Computed values

Crystal & Space group & Case & Method & Result \\
\hline
In$_{3}$Ga$_{2}$N$_{5}$ & Cm & uniaxial strain ε = +1.5% along [010] & PBEsol & cell volume per atom 13.8 Å³ per atom \\
CdMn$_{3}$Te$_{4}$ & P$\bar{3}$m1 & - & PBE & magnetic moment 0.62 μB/atom \\
LiTaO$_{3}$ & R$\bar{3}$c & uniaxial strain ε = -2.25% along [1$\bar{1}$00] & PBEsol & avg. transverse strain ε$_{T}$ 0.542 % \\
CdHgSnTe4 & I-4 & - & PBEsol & lattice parameter a 6.202 angstrom; unit cell dimension c 12.20 angstrom; density 6.670 g/cm^3; average nearest-neighbor distance 2.800 angstrom \\
WMoS$_{4}$ & P$\bar{6}$m2 & +1.5% (0001) biaxial strain & PBE+D3(BJ) & cell volume per atom 17.8 Å³ per atom \\
FeCoB & Ima2 & - & PBE & magnetic moment 0.97 μB/atom \\
C14 TiMn$_{2}$ & - & +2% (0001) biaxial strain & PBE & ε$_{zz}$ (z normal to the (0001) plane) -1.847 % \\
GeSiO4 & Pmn21 & - & HSE06 & computed min. direct gap 4.501 eV \\